Al3As2Sb in Imm2 ((001) plane strained biaxially by +1%) was studied in GGA-PBEsol, where its E_strained − E_unstrained equals 1.425 meV atom⁻¹ and its average of the two in-plane principal stresses (tension taken as positive) equals 0.932 GPa. Within vdW-DF, rock salt zirconium nitride ((110) plane strained biaxially by +3%) is found to have a minimum optical phonon frequency ω_min at the Γ point (imaginary modes negative) of 375.8 cm-1. ordered GaTe0.25Se0.5S0.25 in P3m1 ((0001) plane strained biaxially by -3.6%) was studied in RPBE+D3, where its volume per atom equals 24.8 Å³/atom. MnCoPtNi in Pmmm was studied in DFT-LDA, where its magnetic moment equals 0.99 μB per atom. MgZn5Se6 in R3 was studied in MACE-MPA-0 (machine-learned potential), where its formation energy equals -0.81 eV atom⁻¹. Within GGA-PBEsol, ordered GaSb0.25As0.75 in P-43m (with the lattice vectors of In4SbAs3) (remark: doubtful: the k-mesh, or the interpolation on it, may be too coarse) is found to have a Hill-averaged shear modulus G_H of 24.18 GPa, an E_VRH of 51.21 GPa, a C11 of 46.02 GPa, a C12 of 6.03 GPa, a C44 of 27.45 GPa and a ν (Hill average) of 0.059. Al2TeSe in R3m was studied in r²SCAN+rVV10 (remark: doubtful), where its conduction-band effective mass equals 0.41 m_e. Within MACE-MPA-0 (machine-learned potential), AuSbSSe in R3m (at 3 GPa) is found to have a volume per atom of 27.6 Å³/atom. Within GGA-PBEsol, ordered K0.75Na0.75Li1.5As in Cm is found to have a calculated smallest valence-to-conduction band gap at the same k-point of 0.746 eV. TaCo4Al in P-3m1 (NM calculation) was studied in DFT-LDA (remark: doubtful: it includes the strain energy of another functional's geometry), where its ΔE vs. the FM-initialized calculation equals 0.94 meV per Co atom. Within MACE-MPA-0+D3(BJ) (machine-learned potential), MgBiSbSe4 in C2/m (under uniaxial strain of +2% in the [100] direction) is found to have a volume per atom of 26.3 Å³/atom. BaAl2ZrO6 in P4/mmm (at 5 GPa) was studied in GGA-PBE, where its volume per atom equals 10.5 Å³/atom. zinc blende cadmium selenide (with the lattice vectors of CdS) was studied in GGA-PBE (remark: without LO-TO splitting), where its highest Γ-point phonon frequency equals 197 cm-1. As measured, unstrained CdSe (zincblende, F-43m) has a zone-centre TO phonon of 169 cm⁻¹ (300 K). Within HSE, Pb2SnTiO6 in Imm2 is found to have a calculated band gap E_g of 3.85 eV. Within r²SCAN+D3(BJ), MoReS2Se2 in P-6m2 is found to have a volume per atom of 18.7 Å³/atom. Within GGA-PBEsol, AgCu7O4 in C2/m (+3% biaxial strain in the (001) plane) is found to have a volume per atom of 13.2 Å³/atom.